Calculated properties

Pt₅Cu₂Ga [Pbam], point defect Pd_Cu, on 1 of 8 sublattice sites by PBEsol => substitution energy 0.22 eV
Ag₆SiSO₈ [I4₁/amd] by LDA (remark: doubtful: the k-points may have missed a band edge, or a crossing of bands) => calculated occupied-unoccupied gap 0.134 eV
Ag₂Cu₅ [I4/mmm] by EAM (force field) => single-crystal elastic constant C44 66.25 GPa, Voigt-Reuss-Hill Poisson ratio ν_VRH 0.353, isotropic aggregate VP 4.565 km s⁻¹, transverse sound velocity vt of the polycrystalline aggregate 2.174 km s⁻¹, Debye temperature from elastic constants 307.0 K
Ti₂NbMo₅ [I4/mmm] by PBEsol => cell volume per atom 15.5 A^3/atom